We ran r2SCANh on monoclinic Cr1 Fe1 O6 Y2 [No. 14] and found that its computed E$_g$ is 2.54 eV.